Computed values

Formula	System	Theory	Remark	EB(As 3d5/2) (adsorbate-free surface E_vac = 0, calibrated to one experimental line) [eV]
clean In0.5Ga0.5As(110)	surface As atom (bonded to 2 Ga and In, and to F of the adsorbate; 0.7 Å below the adsorbate-free surface's top heavy atom) beside reacted SF6 (split into F3S (with no bond to the surface), F (on In), F (on As) and F (on Ga)), adsorbed at an areal density of 0.69/nm²	r2SCAN ΔSCF on r2SCAN+rVV10 geometries	its lab check passed, but had no case like this; the alloy is an ordered stand-in; its calibration, in a metal, may not carry over; other products may be lower	46.84